Computed values

Task: estimate the MACE-MPA-0 (machine-learned potential) result for calcium disilicide (CaSi<sub>2</sub>) (Fm-3m, #225).
Answer: energy relative to the R-3m structure 943.2 meV/atom

Task: estimate the PET-OMat-S (machine-learned potential) result for alpha-sodium azide.
Answer: energy relative to the R-3m structure -0.51 meV/atom

Q: What does DFT-LDA give for thallium indium disulfide (TlInS<sub>2</sub>) (I4/mcm, #140) (remark: doubtful: it includes the strain energy of another functional's geometry)?
A: The energy relative to the R-3m structure is 38.58 meV/atom.

Q: What does PET-OMat-S (machine-learned potential) give for bismuth (Bi) (P6<sub>3</sub>/mmc, #194)?
A: The energy relative to the R-3m structure is 199.8 meV/atom.